PET-OMAD-S (machine-learned potential) gives Li2Au4Y in I4/mmm a bulk modulus B0 of 91 GPa.